Simulation summary

| formula | space group | case | method | remark | result |
|---|---|---|---|---|---|
| LaSrAsTe | R3m | - | r²SCAN+rVV10 | - | largest phonon frequency in the Brillouin zone 197 cm^-1; highest Γ-point LO phonon wavenumber 197 cm^-1; average phonon frequency 112 cm^-1; equivalent Debye temperature for the first phonon frequency moment 215 K; widest phononic band gap 0 cm^-1; phonon zero-point energy E_ZP 20.9 meV/atom |
| BiMoO4 | Pnc2 | - | r²SCAN+U and HSE06 | - | frequency ω of the strongest infrared-active mode 550 cm^-1; intensity of the strongest IR band 1833 km/mol; infrared intensity sum 10043 km/mol; maximum polar-mode LO frequency ω_LO 795 cm^-1 |
| alpha-HgI2 | P42/nmc | - | HSE06+SOC | - | undoped thermopower S at 900 K with relaxation time inversely proportional to the DOS -945 μV/K |
| Al3AgAs2Se2 | P-4m2 | - | r²SCAN+SOC | - | σ_a/τ (undoped, 900 K) 0.00040 ×10¹⁸ per Ω m s; undoped conductivity σ along lattice vector c divided by scattering time τ at 900 K 0.00018 ×10¹⁸ per Ω m s |
| RbAuI4O12 | C2 | - | r²SCAN | signs depend on the cell's orientation | piezoelectric modulus e34 -0.41 C/m2; piezoelectric modulus e36 -0.18 C/m2 |
| Zn2GeSiP4 | I-4 | - | r²SCAN | - | temperature coefficient of the conduction band edge at room temperature (fixed lattice) -0.18 meV/K; conduction band edge shift due to zero-point motion in a fixed cell -45 meV; CB edge energy shift ΔE_c at room temperature excluding lattice expansion -77 meV |
| K2SnCl6 (potassium chlorostannate) | P21/c | holes | HSE06+SOC | - | S (900 K, doping 1e+18 cm⁻³) 841 μV/K; S (900 K, doping 1e+19 cm⁻³) 643 μV/K; S (900 K, doping 1e+20 cm⁻³) 444 μV/K; S (900 K, doping 1e+21 cm⁻³) 248 μV/K |
| La2YSbO7 | Imma | - | r²SCAN | - | root-mean-square displacement of lanthanum atoms along a at 298 K 0.089 angstrom; rms displacement of La along the b axis at 298 K 0.068 angstrom; u_rms of La along c at 298 K 0.084 angstrom; root-mean-square displacement of yttrium atoms along a at 298 K 0.065 angstrom; rms displacement of Y along the b axis at 298 K 0.061 angstrom; u_rms of Y along c at 298 K 0.064 angstrom |
| CuBSeS | Cc | - | r²SCAN | - | temperature coefficient of the conduction band edge at room temperature (fixed lattice) -0.19 meV/K; conduction band edge shift due to zero-point motion in a fixed cell -66 meV; CB edge energy shift ΔE_c at room temperature excluding lattice expansion -99 meV |
| FeBi3O7 | P21 | evaluated at temperature T = 600 K | r²SCAN+U | - | κ_lat 1.2 W/m·K; isotopically pure κ_ph 1.2 W/m·K; lattice thermal conductivity κ_L for 100 nm grains 1.1 W/m·K; lattice heat diffusivity 0.44 mm²/s; volumetric heat capacity at constant volume 2.82 MJ/(m³ K); specific-heat-weighted anharmonic phonon linewidth in percent of frequency 7.7 |
| PdLaSb2 | P4/nmm | - | r²SCAN | - | intrinsic resistivity at 300 K 96.0 μΩ-cm |
| HgNa2O2 | I4/mmm | - | r²SCAN | - | maximum polar-mode LO frequency ω_LO 709 cm^-1 |
| LuScO3 (lutetium scandium oxide) | P63cm | - | r²SCAN | - | maximum longitudinal piezoelectric coefficient e_33* 0.60 C/m2; largest longitudinal piezoelectric modulus d 2.5 pC/N; maximum shear piezoelectric charge constant 2.3 pC/N; hydrostatic piezoelectric strain coefficient (magnitude) 1.5 pC/N; maximum longitudinal piezoelectric voltage coefficient g_33* 14.2 mV m/N; maximum thickness-mode electromechanical coupling coefficient k_t² 0.7 % |
| GaO | P41212 | - | r²SCAN | - | elastic compliance sum S11 + S12 at 0 K 7.17 1/TPa; elastic compliance constant s13 at T = 0 K -2.70 1/TPa; elastic compliance constant s33 at T = 0 K 6.80 1/TPa |
| Cr3Sr2O8 | P-1 | evaluated at temperature T = 300 K | r²SCAN+U | - | a-axis lattice thermal conductivity of a single 100 nm grain 5.4 W/m·K; κ_L along b in a single 100 nm grain 4.7 W/m·K; κ_L along c in a single 100 nm grain 4.0 W/m·K |
| Zr2O9As2 | C2/m | evaluated at temperature T = 300 K | r²SCAN | - | median mean free path of heat-carrying phonons 13 nm; median group speed of heat-conducting phonon modes 2.7 km s⁻¹; κ-weighted median phonon relaxation time 4.1 ps |
| FeBa2S3 | Pnma | - | r²SCAN+rVV10 | - | constant-volume specific heat capacity at 298 K 0.330 J/(g K) |
| Ca3LiSbO6 | R-3c | - | r²SCAN | - | largest phonon frequency in the Brillouin zone 728 cm^-1; highest Γ-point LO phonon wavenumber 728 cm^-1; average phonon frequency 324 cm^-1; equivalent Debye temperature for the first phonon frequency moment 621 K; widest phononic band gap 61 cm^-1; phonon zero-point energy E_ZP 60.2 meV/atom |
| HgCdTe2 | R3m | - | r²SCAN+rVV10 | - | average phonon frequency 92 cm^-1; equivalent Debye temperature for the first phonon frequency moment 177 K; widest phononic band gap 0 cm^-1; phonon zero-point energy E_ZP 17.2 meV/atom; constant-volume specific heat capacity at 298 K 0.172 J/(g K) |
| Zn2Ge2AsP3 | C2 | - | r²SCAN | - | RI for light linearly polarised in the direction θ = 12° (from z), φ = 180° (from x) 3.320; n (E ∥ b) 3.325; RI for light linearly polarised in the direction θ = 78° (from z), φ = 0° (from x) 3.373 |
| BaSrGaGeN | P21/m | - | r²SCAN+SOC | The undoped crystal's own electrons and holes change the coefficient by 10 μV/K or more up to 10¹⁹ per cm³ at 300 K, up to 10²⁰ at 600 K and up to 10²⁰ at 900 K, and the second set's often at heavier doping and lower temperature too. Those values hang on the gap, and on giving electrons and holes the same relaxation time. r2SCAN usually makes a gap too narrow. HSE06 gives these bands a gap of 0.37 eV | number density of carriers of each sign without doping at room temperature 2.7e+18 per cm³; number density of carriers of each sign without doping at 600 K 2.1e+19 per cm³; number density of carriers of each sign without doping at 900 K 5.3e+19 per cm³ |
| InCuSiS4 | I-4 | - | r²SCAN | signs depend on the cell's orientation | clamped-ion electro-optic coefficient r51 -4.49 pm/V; clamped-ion electro-optic coefficient r13 -4.40 pm/V; clamped-ion electro-optic coefficient r63 -1.11 pm/V; clamped-ion electro-optic coefficient r41 -1.13 pm/V |
| SrZnO2 (strontium zincate) | R-3m | - | r²SCAN | - | vibrational Helmholtz energy A_vib at 50 K 51 meV/atom; vibrational Helmholtz energy A_vib at 100 K 48 meV/atom; vibrational Helmholtz energy A_vib at 200 K 32 meV/atom; vibrational Helmholtz energy A_vib at 298 K 8 meV/atom; vibrational Helmholtz energy A_vib at 600 K -105 meV/atom; vibrational Helmholtz energy A_vib at 1000 K -313 meV/atom |
| MgCrO4 | Cmcm | electrons | HSE06+SOC | - | S (300 K, doping 1e+18 cm⁻³) -649 μV/K; S (300 K, doping 1e+19 cm⁻³) -451 μV/K; S (300 K, doping 1e+20 cm⁻³) -260 μV/K; S (300 K, doping 1e+21 cm⁻³) -116 μV/K |